Calculated properties

1. ZnTeO4 in P4/m: DFT-PBEsol modulus of elasticity in shear 29 GPa, E-modulus 77 GPa
2. NaSb(PO4)2 in C2/m: DFT-r2SCAN modulus of elasticity in shear 33 GPa, E-modulus 78 GPa
3. monoclinic LaP2O2N3 in P21/c: DFT-r2SCAN modulus of elasticity in shear 73 GPa, E-modulus 188 GPa
4. Ce15Cu2O32 in I4/mmm: r²SCAN+U modulus of elasticity in shear 73 GPa, E-modulus 194 GPa
5. orthorhombic Ca27Mn4SnO32 (calcium manganese tin oxide) in Cmmm: r²SCAN+U modulus of elasticity in shear 74 GPa, E-modulus 185 GPa
6. hexagonal MoGaGe (molybdenum gallium germanide) in P6122: DFT-r2SCAN modulus of elasticity in shear 118 GPa, E-modulus 289 GPa
7. 211 MAX phase AlCr2C: DFT-PBEsol modulus of elasticity in shear 147 GPa, E-modulus 355 GPa; vs measured: shear modulus = 121 GPa (ceramic), Young's modulus = 285 GPa (ceramic)
8. triclinic Sc12Bi11SbO36 in P1: DFT-r2SCAN modulus of elasticity in shear 61 GPa, E-modulus 150 GPa
9. trigonal Mn6Sc2O9 (manganese scandium oxide) in P-31m: DFT-r2SCAN modulus of elasticity in shear 56 GPa, E-modulus 147 GPa
10. orthorhombic MgInO5P in Pnma: r²SCAN+rVV10 modulus of elasticity in shear 53 GPa, E-modulus 139 GPa
11. trigonal CaHf2N3 (calcium hafnium nitride) in P-3m1: DFT-r2SCAN modulus of elasticity in shear 157 GPa, E-modulus 378 GPa
12. tetragonal intermetallic Mn3Co in P4/mmm: DFT-r2SCAN modulus of elasticity in shear 72 GPa, E-modulus 176 GPa
13. cubic Tl3Ga5O12 (thallium gallium oxide) in Ia-3d: DFT-r2SCAN modulus of elasticity in shear 66 GPa, E-modulus 173 GPa
14. L12 ZnPt3: DFT-r2SCAN modulus of elasticity in shear 73 GPa, E-modulus 198 GPa
15. monoclinic Ba6Ge2O in P21/c: DFT-r2SCAN modulus of elasticity in shear 12 GPa, E-modulus 31 GPa
16. monoclinic Ba2P2S6 in P21/c: DFT-r2SCAN modulus of elasticity in shear 13 GPa, E-modulus 34 GPa
17. monoclinic Ca2AgCd3As4 (calcium silver cadmium arsenide) in Pm: DFT-r2SCAN modulus of elasticity in shear 27 GPa, E-modulus 70 GPa
18. orthorhombic Ga3Li3As4O12 in P21212: DFT-r2SCAN modulus of elasticity in shear 20 GPa, E-modulus 53 GPa
19. triclinic GdGe39PSe8S31 in P1: DFT-r2SCAN modulus of elasticity in shear 17 GPa, E-modulus 41 GPa
20. trigonal Na2BaMgP2O8 in P-3: DFT-r2SCAN modulus of elasticity in shear 52 GPa, E-modulus 130 GPa
21. Ba4Ag2SiSe in P4/mmm: DFT-r2SCAN modulus of elasticity in shear 19 GPa, E-modulus 49 GPa
22. rhombohedral Eu2Pd6Si (europium palladium silicide) in R-3m: DFT-r2SCAN modulus of elasticity in shear 34 GPa, E-modulus 92 GPa
23. Cs10Si4Te3 in R3m: r²SCAN+rVV10 modulus of elasticity in shear 5 GPa, E-modulus 13 GPa
24. cubic intermetallic Ta6NiPd in Pm-3: DFT-r2SCAN modulus of elasticity in shear 99 GPa, E-modulus 259 GPa